Computed values

GGA-PBEsol run on ordered InP0.5Sb0.5 in P3m1, P_Sb^{0}, 36-atom supercell, referenced to the pure elements finished: E_f = -0.37 eV
GGA-PBE run on ordered Ta0.5Nb0.5N in Amm2 finished: enthalpy of formation = -1.15 eV/atom